Computed values

detailed balance with unit sticking on r²SCAN+rVV10//rev-vdW-DF2 gives Ni/Si-terminated NiSi(111) with adsorbed Si2H6 (remark: the same calculation in rev-vdW-DF2 missed its lab check on binding energies; some starts fell apart, so it may be short-lived) a log10(kd/s⁻¹) for desorption at 200 °C of 10.6, a log10(kd/s⁻¹) for desorption at 300 °C of 11.6 and a log10(kd/s⁻¹) for desorption at 400 °C of 12.3.

ωB97M(2) with measured sublimation enthalpies gives the reaction Ru(CH3)Cp(CO)2(g) + 8 O2(g) → Ru(s) + 6 CO2(g) + 2 CO(g) + 4 H2O(g) (remark: the same calculation in ωB97M-V missed its lab check) a ΔrH(298 K) of -33.71 eV.

HSE06-D3(BJ)//r²SCAN+rVV10 predicts that the reaction PH3(g) → PH2* + H* (dissociative adsorption) at two bonded surface atoms (bare Ge and bare Ge) on otherwise H-covered Ge(110) (1.36 nm² cell) (remark: r2SCAN+rVV10 missed its lab check on barriers) has an activation energy from the adsorbed state of 0.93 eV, an ETS relative to separated reactants of -0.08 eV and an Ea,rev of 1.68 eV.

r²SCAN ΔSCF on r²SCAN+rVV10 geometries gives an O atom (in a molecule with no bond to the surface; bonded to C; accepting 2 H bonds from O) of intact adsorbed acetic acid on amorphous SiO2 surface at a coverage of 4.1 OH per nm² (adsorption density 0.69 nm⁻²) (remark: its lab check passed, but had no case like this; one small patch, and a learned potential made the glass; the surface is metastable, as it has a lower form) an O 1s BE (vs. E_vac of the adsorbate-free surface, one-point calibration to experiment) of 538.35 eV, an O 1s core-level shift with respect to the substrate line of 0.14 eV, an initial-state component of the O 1s binding energy shift with respect to the substrate line of 0.03 eV and a final-state (screening) contribution to the O 1s binding energy shift from the substrate line of 0.11 eV.

PBEsol on r²SCAN+rVV10 geometries predicts that a slab model of the tetragonal HfO2 (101) surface (P42/nmc, free-standing, 6 cation layers) (indexed to lattice parameters 3.6, 3.6 and 5.2 Å, clean slab, each 45 Å² surface cell containing 1 O vacancy and 2 Nd on outermost-layer Hf sites) (remark: the same calculation in r2SCAN+rVV10 missed its lab check; the doped film is only metastable; includes the doped film's leaving its phase with the dopants in the middle) has a segregation energy from the film's middle (negative if favorable) of -0.398 eV per Nd.

r2SCAN meta-GGA gives the Al-H pair (Al_Ti–H_i) in anatase titanium dioxide (most favourable atomic arrangement for each defect charge) (remark: not checked against measurements) a relaxation volume of the defect with charge 0 of -2.0 Å3, a strain derivative of the formation energy in charge state 0 under tensile biaxial strain in the (001) plane of -3 meV/%, a strain sensitivity of the defect formation energy under [100] uniaxial tensile stress, signed minimum over orientations (q = 0) of -8 meV/% and a dE_f/dε for uniaxial stress ∥ [100] (ε > 0 in tension, q = 0, max. over orientations) of 5 meV/%.

transition-state theory with Eckart tunneling on r²SCAN-D4//ωB97X-D3(BJ) gives the gas-phase protolysis MoO2I2 + CH3OH → MoO2(CH3O)I + HI (remark: the same calculation in ωB97M-V missed its lab check on rates) a base-10 logarithm of the limiting high-pressure rate constant k∞ in cm³ molecule⁻¹ s⁻¹ at 100 °C of -18.5, a base-10 logarithm of the limiting high-pressure rate constant k∞ in cm³ molecule⁻¹ s⁻¹ at 200 °C of -17.7, a base-10 logarithm of the limiting high-pressure rate constant k∞ in cm³ molecule⁻¹ s⁻¹ at 300 °C of -17.0 and a base-10 logarithm of the limiting high-pressure rate constant k∞ in cm³ molecule⁻¹ s⁻¹ at 400 °C of -16.6.

HSE06 (relaxed in HSE06) gives oxygen vacancy in low-density amorphous InGaZnO4 (5.24 g/cm³) (mean over samples, EF = Ec, versus ½O2) (remark: a learned potential made the glass; not checked against measurements) an E_form,min + E_mig (long-range), charge +2 of 4.15 eV.

RPBE gives a twofold-coordinated N with a dangling bond (bonded to two Si) near the Si3N4/Si(001) interface (0.4 Å into the Si from interface 1, total charge 0, reaction: N• + H2 → N-H + H) (remark: one path at one site in one model; the released atom ends up bonded, not free; the reactants have a lower arrangement; not checked against measurements) an EIS relative to neutral DB + H2(g) of 1.09 eV.

r²SCAN ΔSCF on r²SCAN+rVV10 geometries predicts that a Br atom (bonded to Si of the surface) of reacted HBr (split into Br (on Si) and H (on Si)) on clean Si(100)-p(2×2) surface with asymmetric dimers (adsorption density 0.85 nm⁻²) (remark: its lab check passed, but had no case like this; other products may be lower) has a Br 3d5/2 BE (vs. E_vac of the adsorbate-free surface, one-point calibration to experiment) of 74.17 eV.

r2SCAN meta-GGA predicts that an O atom (bonded to 1 In, 1 Ga and 1 Zn; 2.87 Å from the defect) at an O vacancy (charge +2; the missing O was bonded to 1 In, 1 Ga and 2 Zn; nearest metals In at 2.4 Å, Zn at 2.5 Å, Zn at 2.8 Å, Ga at 3.0 Å and Ga at 3.3 Å) in amorphous In-Ga-Zn-O (In:Ga:Zn = 1:3:2) (remark: not checked against measurements; a learned potential made the glass; without the cell's charged background, about 0.2 eV higher per unit of positive charge; with the core hole its sign may differ) has an O 1s BE shift (initial state only) vs. mean O BE of the defect-free film of 0.16 eV and an initial-state contribution to the O 1s binding energy shift, referenced to the same atom with no defect present of 0.35 eV.

r²SCAN+rVV10 gives Pca2₁ Hf0.5Zr0.5O2 with 6.25% La on cation sites, compensated by vacancies on 1.56% of O sites (lattice-matched to the polar phase's (001) plane under -1% biaxial strain, own minimum-energy orientation, cation disorder from a single Hf15Zr15La2O63 SQS) (remark: not checked against measurements) a relative energy with respect to the ferroelectric Pca2_1 film of 0.0 meV per formula unit.

r²SCAN + Boltzmann transport with a constant relaxation time predicts that Li2MgTl (Fm-3m) (r2SCAN structure) (remark: this method missed its lab check on Hall coefficients for a constant mean free path) has a normal Hall coefficient at 295 K (low field, negative for n-type conduction) of 0.775 ×10⁻¹⁰ m³/C.

RPBE gives vacancy-mediated vanadium diffusion on the Au sublattice in gold (path: the lowest for long-range travel) a migration energy of 1.02 eV.

transition-state theory on optB88-vdW//r²SCAN+rVV10 gives the reaction MoCl5 → MoCl5* (between the inhibitors) at a full inhibitor layer of 1-hexyne (bound by BuCCH → C6H9* + ½ H2; 5.9 per nm²), less one molecule per cell, on Mo(110) (clean surface) (surface cell area 1.54 nm², p = 10 Pa) (remark: not checked against measurements; from a constrained structure, not a true saddle; the adsorbed precursor is ionized, so this holds only at about one per cell; the product can fall back, so it assumes a further step that takes 1 s; the top may be a constrained point on the way into the layer; with estimated vibrations) a log10(r_net / s⁻¹) per site at 250 °C, competing reactions neglected of 0.0, a log10(r_net / s⁻¹) per site at 400 °C, competing reactions neglected of -3.2 and a log10(r_net / s⁻¹) per site at 550 °C, competing reactions neglected of -5.1.

RPBE//rev-vdW-DF2 predicts that a layer of F adatoms on the Si-terminated TiSi(210) surface (b < c < a setting) (slab cell with a surface area of 0.97 nm²) (remark: not checked against measurements; the surface itself rearranges) has a ΔEf per adsorbate at 16.4 nm^-2 vs. F2(g), mean of -3.38 eV.